r²SCAN predicts that Ge4 Ir1 (Ccce) has an energy of the lowest-lying plasmon of 18.35 eV and a width of the hyperbolic region of 0.00 eV.
HSE06+SOC predicts that p-type transport in Hf2 N2 Se1 (P63/mmc) has a S (900 K, doping 1e+18 cm⁻³) of 626 μV/K, a S (900 K, doping 1e+19 cm⁻³) of 429 μV/K, a S (900 K, doping 1e+20 cm⁻³) of 239 μV/K and a S (900 K, doping 1e+21 cm⁻³) of 96 μV/K.